tetragonal strontium dicarbide in I4/mmm, #139 (+2.4% biaxial strain in the (110) plane) was studied in DFT-r2SCAN, where its strain energy equals 9.248 meV/atom and its average in-plane stress (σxx + σyy)/2 (tensile > 0) equals 3.087 GPa.